First-principles data

O3* → O2* + O* on Ir(211) precovered with 9.1 O/nm², 1.09 nm² of surface per periodic cell by harmonic transition-state theory on RPBE//rev-vdW-DF2 (remark: the layer rearranges into a higher form than its reference, and a lower one may exist; the layer has a lower arrangement that the search missed; the search may have missed a lower arrangement of the layer; no saddle, as the path falls straight to the products) => log10 kb (s⁻¹ per site, unit coverages) at 300 °C -7.3
Ru(2,3-dimethylbutadiene)(CO)3* → Ru(CO)3* + 2,3-dimethylbutadiene* on Ru(0001), dmbd: 2,3-dimethylbutadiene by harmonic transition-state theory on optB88-vdW//rev-vdW-DF2 (remark: the same calculation in rev-vdW-DF2 missed its lab check on barriers; a ligand is bound by another atom than usual; the path may rise further; only an estimate, as no saddle converged) => log10 kb (s⁻¹ per site, unit coverages) at 300 °C -1.7